{"compound": "antifluorite Na₂Se", "space_group": "#225", "method": "PBE", "cell length a [Å]": 6.849, "crystallographic density D_x [g cm⁻³]": 2.583, "average distance from each atom to its closest neighbor [Å]": 2.966, "average distance from Na to its 4 nearest neighbors [Å]": 2.966, "experiment": "a = 6.823 Å (antifluorite), density = 2.6 g/cm³"}